Computed values

1. an intermediate of the gas-phase oxidative addition Rh(acac) + SiH2Cl2 → Rh(SiH2Cl)(acac)Cl, triplet, with both the old and the new bonds, off the path; acac: acetylacetonate: PW6B95-D3(BJ)//ωB97X-D3(BJ) (remark: not checked against measurements; a ground state's spin is unsure) enthalpy at 298 K relative to the separated reactants -120.3 kJ/mol
2. vapor-phase conversion of Ru(CH2CHCH2)2 into RuH(CH2CHCH2)2(SiHCl2) via SiH2Cl2 oxidative addition: ωB97X-D3(BJ) reaction entropy at 298 K and 1 bar -183.2 J/(mol K), zero-point contribution to the reaction enthalpy 11.9 kJ/mol